First-principles data

When As1 Ba1 Mg1 P1 Sr1 (Cmc2₁) is calculated with r²SCAN+rVV10, the nearest-neighbour Mg–P distance is 2.60 Å, the nearest-neighbour Mg–As distance is 2.79 Å, the nearest-neighbour Sr–P distance is 3.01 Å and the nearest-neighbour Ba–P distance is 3.14 Å.
We ran r²SCAN+rVV10 on Ba2 Cu2 Ga1 (R3̄m) and found that its plasma energy is 3.79 eV, its r.m.s. Fermi speed is 5.43 ×10⁵ m/s, its resistivity–mean free path product (ρλ) is 20.8 ×10⁻¹⁶ Ω m², its min. plasma freq. is 2.33 eV, its Drude plasma energy (maximum over directions) is 4.33 eV and its resistivity scaling figure of merit ρλ for the best axis is 16.9 ×10⁻¹⁶ Ω m².
We ran r²SCAN+U shifted to the HSE06 gap on Li4TiF7 (Imm2) and found that its n_a(589 nm) is 1.39, its refractive index along the b axis at 589 nm is 1.39 and its real part of the refractive index for E ∥ c at 589 nm is 1.38.
We ran r²SCAN on Rh1 Sc2 Zr1 (P4/mmm) and found that its PDOS(E_F) of scandium 3d orbitals per eV per atom of Sc is 0.48, its PDOS(E_F) of zirconium 4d orbitals per eV per atom of Zr is 1.35 and its PDOS(E_F) of rhodium 4d orbitals per eV per atom of Rh is 0.42.
We ran r²SCAN+U shifted to the HSE06 gap on SrMn2(PO4)2 (R-3) and found that its refractive index for 589 nm light polarised normal to the c axis is 1.76 and its real part of the refractive index for E ∥ c at 589 nm is 1.75.
When BaPd2Zn5 (Immm) is calculated with r²SCAN, the K_0 is 48 GPa.
We ran r²SCAN on Ag1 Al3 F12 K2 (R3̄m) and found that its conduction-band effective mass is 0.66 mₑ.
When N1 O1 Ti3 (R3c) is calculated with r²SCAN, the mean ε2 over 800–2500 nm (interband only, no Drude term) is 33.
When Ag1 At4 Ga1 (I4̄) is calculated with HSE, the theoretical VBM–CBM gap is 2.3 eV.
When Y4PTeSe2 (P2/m) is calculated with r²SCAN+rVV10, the EFG V_zz (P) is 0.27 ×10²¹ V/m², the electric field gradient asymmetry η at the phosphorus nucleus is 0.21, the EFG V_zz (Te) is 2.84 ×10²¹ V/m² and the electric field gradient asymmetry η at the tellurium nucleus is 0.13.
We ran r²SCAN on Ir1 O6 Si1 Sr1 (P312) and found that its V/N is 13 Å³ per atom.
We ran r²SCAN+U on Ca1 Fe1 La2 O6 (P1̄) and found that its electron effective mass along an axis tilted 2 degrees from [11̄1] is 1.6 mₑ, its electron effective mass along [111̄] is 2.1 mₑ and its electron effective mass along an axis tilted 3 degrees from [11̄1̄] is 10 mₑ.